Calculated properties

Q: What does GGA-PBEsol give for N2NbTi (P-3m1, No. 164)?
A: The volume is 10.1 Å³/atom.

Task: estimate the GGA-PBEsol result for a (10-10) thin film of gold monosulfide (AuS) (thickness ≈ 10 Å, Te substituted for the outermost S).
Answer: mean distance to the nearest neighbour 2.419 Å, height between the outermost atoms 9.161 Å and distance from a replaced site to the nearest atom of the rest of the film 2.572 Å

Q: What does LDA give for the (100) surface of Al5P2As3 (I-4m2) (4.0 Å film)?
A: The computed smallest direct gap is 2.024 eV.

Q: What does r²SCAN give for a neutral vacancy on the Ge sublattice in GeSi7 (P-43m, No. 215) (Ge-rich case, periodic cell with 32 atoms)?
A: The formation energy is 4.09 eV.

Task: estimate the GGA-PBE result for a F-on-O substitution (next to 1 Hf and 1 Zr) in Ba2HfO6Zr (P4/mmm, No. 123) (doped with 16.7% fluorine) (remark: doubtful).
Answer: net spin moment of the cell 0.390 μB and largest spin moment on one atom 0.199 μB

Q: What does GGA-PBEsol give for the (0001) surface of C40 NbSi2 (P6222) (4.4 Å film)?
A: The surface energy is 2.37 J/m2.

Q: What does GGA-PBEsol give for the α-cristobalite-like carbon dioxide(100) surface (P41212, No. 92) (t_film = 8.1 Å)?
A: The electron affinity is 3.56 eV.

Q: What does GGA-PBEsol give for the MnNiTe2(11-20) surface (R-3m, No. 166) (t_film = 7.6 Å)?
A: The net magnetic moment is 0.86 μB/atom.

Task: estimate the MACE-MPA-0+D3(BJ) (machine-learned potential) result for a 2D sheet of SbScSe2Te (R3m, No. 160) (N = 2 layers).
Answer: cleavage energy 0.51 J/m2

Q: What does PET-MAD-S 1.6 (machine-learned potential) give for MgCdSe2 (P3m1)?
A: The volume is 27.5 Å³/atom.

Q: What does r²SCAN give for the (110) surface of HfZrNbN3 (I4mm) (8.9 Å film)?
A: The density of states within about 0.2 eV of the Fermi level is 0.320 states/eV per atom.

Q: What does GGA-PBE give for a (10-10) slab of manganese selenide (MnSe) (P63/mmc, No. 194) (t_film = 9.8 Å) (remark: not the ground state; doubtful: it includes the strain energy of another functional's geometry)?
A: The surface energy is 0.39 J/m2.